Computed values

| crystal | space group | theory | CIE 1976 lightness | a* coordinate in CIELAB color space | b* coordinate in CIELAB colour space | CIELAB chroma |
|---|---|---|---|---|---|---|
| Mg4RhPdSi2 | P-6m2 | DFT (r2SCAN) | 76 | 2 | 2 | 3 |
| CaSc₂Pd₄Zn | #166 | DFT (r2SCAN) | 71 | -3 | 4 | 5 |
| Y5PS5 | C2/m | DFT (r2SCAN) | 35 | 2 | -22 | 23 |
| Zr₆ZnIn | #123 | DFT (r2SCAN) | 81 | 0.00 | 5 | 5 |
| Mg₂AgGa₃ | #69 | DFT (r2SCAN) | 90 | 3 | 2 | 4 |
| Pd₂Pt₅Ag | #55 | DFT (r2SCAN) | 89 | 0.00 | 4 | 4 |
| Ti₅WRu₆ | #71 | DFT (r2SCAN) | 81 | 1 | -4 | 4 |
| Ca₂Pt₄ZnGe₃ | #115 | DFT (r2SCAN) | 80 | 1 | 8 | 8 |
| TaO | Pm-3m | DFT (r2SCAN) | 75 | 6 | -6 | 8 |
| MgRhIn2 | Cmcm | DFT (r2SCAN) | 77 | 5 | 3 | 6 |
| TiMo₂C₂ | #15 | DFT (r2SCAN) | 78 | 0.00 | 3 | 3 |
| CaZrNi₂As₂ | #194 | DFT (r2SCAN) | 70 | 0.00 | 4 | 4 |
| YScRuRh | #99 | DFT (r2SCAN) | 72 | 2 | 7 | 8 |
| uranium(IV) oxysulfide | #129 | DFT (r2SCAN) | 60 | -1 | -2 | 2 |
| CaPd12Bi3 | P4/mmm | DFT (r2SCAN) | 84 | 0.00 | 1 | 1 |
| Y2ScPt9 | P4/mmm | DFT (r2SCAN) | 81 | -4 | -5 | 7 |